First-principles data

α-cristobalite SiO2(101) surface with 4.9 single silanol groups per nm², band of the bend of OH bonded to Si (mixed with the Si-O stretch of OH bonded to Si; bend of CH bonded to two C and Hf; one mode per cell) at the reacting site after the step O-H* + HfCp2Me2 → O-Hf(C5H5)2Me* + CH4, cell covering 1.6 square nanometres / r2SCAN+rVV10 (remark: not checked against measurements; the product may have lower forms) / surface-normal component of the infrared intensity per cell 150 km/mol